{"compound": "Ti2IrCu", "space_group": "P4/mmm, #123", "method": "DFT (r2SCAN)", "Re ε_r at 633 nm wavelength": 3.1, "imaginary part of the relative permittivity at 633 nm": 18}
{"compound": "LaInGeSe4", "space_group": "P2_1, #4", "method": "r2SCAN+rVV10 shifted to the HSE06 gap", "refractive index at 589 nm for light polarized along b": 3.12, "refractive index at 589 nm in a direction 38° from the a axis": 3.20, "principal index of refraction at λ = 589 nm with vibration direction 20° from c": 3.66}
{"compound": "RbSi3BO8", "space_group": "C2, #5", "method": "DFT (r2SCAN)", "closest B–O contact distance [angstrom]": 1.46, "closest Si–O contact distance [angstrom]": 1.59, "closest Rb–O contact distance [angstrom]": 2.86}
{"compound": "K3NaBe2F8", "space_group": "P-3m1, #164", "method": "DFT (r2SCAN)", "bulk modulus divided by modulus of rigidity": 1.73, "longitudinal speed of sound [km/s]": 5.08, "shear sound velocity [km/s]": 2.90, "Debye sound velocity v_D [km/s]": 3.23, "Debye characteristic temperature [K]": 401, "κ_ph,min [W m-1 K-1]": 1.1}
{"compound": "K2Y2NpO6", "space_group": "C2/m", "method": "DFT (r2SCAN)", "theoretical smallest direct gap [eV]": 1.63, "theoretical band-gap energy (incl. SOC) [eV]": 1.47}
{"compound": "RbNaHfBr6", "space_group": "P-31c, #163", "method": "r2SCAN+rVV10", "CBM effective mass [m₀]": 7.80}
{"compound": "LiSrNpO5", "space_group": "C2/c, #15", "method": "DFT (r2SCAN)", "mean net atomic charge of Li from Bader analysis [e]": 0.91, "mean net atomic charge of Sr from Bader analysis [e]": 1.67, "mean net atomic charge of Np from Bader analysis [e]": 2.93, "mean net atomic charge of O from Bader analysis [e]": -1.10}
{"compound": "Rb3Ag2CaBr9", "space_group": "P-3m1", "method": "r2SCAN+rVV10", "Re ε_r at 633 nm wavelength": 1.9, "imaginary part of the relative permittivity at 633 nm": 2.3}
{"compound": "C22H14BrN3", "space_group": "Cc", "method": "r2SCAN+rVV10", "Br 4p orbital occupancy per atom": 5.0, "centroid of the occupied Br 4p PDOS (E_VBM = 0) [eV]": -2.55}
{"compound": "Mn3Ir", "space_group": "P6_3/mmc, #194", "method": "DFT (r2SCAN)", "net magnetization [μB per atom]": 1.0}
{"compound": "KHg2F7", "space_group": "Cmmm, #65", "method": "DFT (r2SCAN)", "ρ × λ (worst axis) [×10⁻¹⁶ Ω m²]": 141, "current spin polarization [%]": -34}
{"compound": "CsAgGeF6", "space_group": "P312, #149", "method": "DFT (r2SCAN)", "electron density-of-states effective mass [m₀]": 0.64, "N_C (300 K) [per cm³]": 1.3e+19, "ΔE to next CB [eV]": 3.47, "effective hole mass [m₀]": 48, "valence-band density-of-states effective mass [m₀]": 36, "valence-band effective DOS at 300 K [per cm³]": 5.4e+21}
{"compound": "HfTi2Ag", "space_group": "P4/mmm, #123", "method": "DFT (r2SCAN)", "formation energy from the elements [eV atom⁻¹]": 0.0}
{"compound": "NaMo3Se3", "space_group": "P6_3/m, #176", "method": "DFT (r2SCAN)", "absolute value of eQV_zz/h at the molybdenum nucleus [MHz]": 3.47, "maximum molybdenum nuclear quadrupole resonance (NQR) frequency [MHz]": 0.945, "zz component of the Se electric-field-gradient tensor in its principal axis system [×10²¹ V/m²]": -9.09, "η of the EFG at Se": 0.49}
{"compound": "Rb2HgCl4", "space_group": "P2_1/m, #11", "method": "r2SCAN+rVV10", "electron density-of-states effective mass [m₀]": 0.67, "N_C (300 K) [per cm³]": 1.4e+19, "ΔE to next CB [eV]": 0.61, "effective hole mass [m₀]": 1.6, "valence-band density-of-states effective mass [m₀]": 6.6, "valence-band effective DOS at 300 K [per cm³]": 4.3e+20}
{"compound": "Cr3RhIr2", "space_group": "Imma", "method": "DFT (r2SCAN)", "plasma energy ħω_p [eV]": 4.56, "RMS Fermi velocity [×10⁵ m/s]": 3.09, "ρ_0λ product [×10⁻¹⁶ Ω m²]": 8.26, "lowest plasma frequency ω_p [eV]": 4.33, "ω_p,max [eV]": 4.70, "ρ × λ (best axis) [×10⁻¹⁶ Ω m²]": 7.73}